First-principles data

Crystal; Space group; Case; lab value; Theory; Remark; Result
cubic Er3Hg4Mg; Im-3m; -; -; r2SCAN meta-GGA; -; "phonon-limited resistivity at 300 K along the best direction in r2SCAN 31.71 μΩ cm; ratio of the highest to the lowest resistivity by direction in r2SCAN 1.00; phonon-limited resistivity at 77 K by Ziman's formula in r2SCAN 7.04 μΩ cm; rise of the phonon-limited resistivity with temperature at 300 K in r2SCAN 0.341 % per K; Drude lifetime of the electrons at 300 K in r2SCAN 10.7 fs; plasma energy in r2SCAN 3.80 eV"
tetragonal CsCuS4Si; I4/mcm; -; -; HSE06 hybrid DFT; -; theoretical least direct gap 1.95 eV
rhombohedral Be2C3Zr2; R-3m; -; -; r2SCAN meta-GGA; -; energy of formation -0.64 eV/atom
CdGa4Sb4Se; R3m; -; -; HSE06+D3; -; theoretical band gap 0.95 eV
cubic InLi2Pt; F-43m; -; -; DFT (PBEsol); -; energy of formation -0.56 eV/atom
wurtzite GaP; P63mc; temperature: 300; GaP (zincblende, F-43m): thermal conductivity = 0.8 W/(cm K), or 80 W/(m K) (300 K); HSE06 hybrid DFT; -; "lattice thermal conductivity in its best direction at 300 K by the Boltzmann equation in HSE06 116.55 W/(m K); mean lattice thermal conductivity with one isotope of each element at 300 K by the Boltzmann equation in HSE06 126.12 W/(m K); share of the heat-carrying phonons' scattering that is by four-phonon collisions at 300 K by the Boltzmann equation in HSE06 19.6 %; free path beyond which half of the heat is carried at 300 K by the Boltzmann equation in HSE06 1199.0 nm; lattice thermal conductivity along a at 300 K by the Boltzmann equation in HSE06 116.55 W/(m K); lattice thermal conductivity along b at 300 K by the Boltzmann equation in HSE06 116.55 W/(m K)"
OsBeGe; P3112; -; -; r2SCAN meta-GGA; -; bulk modulus 232 GPa
GaAlS2; C2/c; -; -; r2SCAN meta-GGA; -; bulk modulus 18 GPa
tetragonal Al10Ga3HfScZn; P4mm; -; -; DFT (PBEsol); -; "density 4.84 g/cm³; states at Fermi level 0.44 per eV per atom"
monoclinic CoNiSi; C2/m; (11-2) surface; -; r2SCAN meta-GGA; -; surface energy 1.98 J/m2
monoclinic BO3Pr; P21/m; -; -; HSE06 hybrid DFT; -; energy of formation -3.14 eV/atom
orthorhombic CuGaHg2Te4; Pmn21; -; -; r2SCAN+rVV10; -; net moment 0.00 μB/atom
KNa3Li2AlAs3; P-1; -; -; r2SCAN meta-GGA; -; net moment 0.00 μB/atom
orthorhombic AgAs3Ge2; Cmc21; temperature: 300; -; Boltzmann equation in PET-MAD, on a structure that the potential relaxed and DFT didn't; -; "share of the lattice thermal conductivity that is tunnelling between modes at 300 K by the Boltzmann equation in a learned potential 2.57 %; share of the heat-carrying phonons' scattering that is by four-phonon collisions at 300 K by the Boltzmann equation in a learned potential 12.8 %; free path beyond which half of the heat is carried at 300 K by the Boltzmann equation in a learned potential 78.6 nm; lattice thermal conductivity along a at 300 K by the Boltzmann equation in a learned potential 3.90 W/(m K); lattice thermal conductivity along b at 300 K by the Boltzmann equation in a learned potential 3.95 W/(m K); lattice thermal conductivity along c at 300 K by the Boltzmann equation in a learned potential 4.58 W/(m K)"
monoclinic Cs3Ge3Hf2LuO16Te; Cm; -; -; r2SCANh; -; "theoretical least direct gap 5.01 eV; density 4.61 g/cm³; energy above competing phases 29 meV/atom"
rhombohedral O3W; R-3c; -; O3W (P21/c): density = 7.16 g/cm³ (crystalline, approximate); r2SCAN meta-GGA; -; "density 7.36 g/cm³; energy above competing phases 40 meV/atom"
tetragonal As2Ir2Sr; I4/mmm; -; -; r2SCAN meta-GGA; -; bulk modulus 99 GPa
orthorhombic AgBa3GaTe5; Pnma; -; -; HSE06 hybrid DFT; -; theoretical least direct gap 1.89 eV
orthorhombic perovskite LaO3Sc; -; -; static permittivity = 30 (298 K); r2SCAN meta-GGA; -; static permittivity 30.0
tetragonal BaBiHMg; P4/nmm; wavelength: 980, thickness: 1000, diameter: 20, bias: 1, gap: HSE06, bands: hse06; -; a photodiode's simulation (drift-diffusion, with HSE06's gap and carriers and r2SCAN's spectrum); -; "photodiode bandwidth 4.52 GHz; quantum efficiency at 980 nm 68 %; bandwidth-efficiency product 3.09 GHz; saturation current density 746.3 A/cm²"
CuAu2NbTe4; P-42m; -; -; r2SCAN meta-GGA; -; net moment 0.00 μB/atom
orthorhombic HfO3V; Cmcm; -; -; r2SCAN+U; -; "density 8.17 g/cm³; energy above competing phases 7 meV/atom"
CsZr2Ti3NbO13; P-1; -; -; r2SCANh; -; energy of formation -3.27 eV/atom
cubic CuTe2; Pa-3; spin-orbit: if heavy; -; Eliashberg theory (on r2SCAN's linear response, with PBEsol's spin-orbit correction); relaxed again to a volume 9% larger than its try's; "superconducting temperature by isotropic Eliashberg theory in r2SCAN, with any correction for spin-orbit coupling 1.2 K; superconducting temperature by anisotropic Eliashberg theory in r2SCAN, with any correction for spin-orbit coupling 1.4 K; electron-phonon coupling λ in r2SCAN, with any correction for spin-orbit coupling 0.57; Sommerfeld coefficient γ in r2SCAN, with any correction for spin-orbit coupling 5.75 mJ/(mol K²)"